DFT results

## Ag1 Cu4 Sn1 in F-43m
MS2 results
density of states within about 0.4 eV of the Fermi level: 0.368 states/eV per atom

## Ga2 Mg6 Pt1 in P31m, substitutional indium on the magnesium site (13-fold site), on 1 of 36 sublattice sites
optPBE-vdW results
density of states within about 0.4 eV of the Fermi level: 0.357 states/eV per atom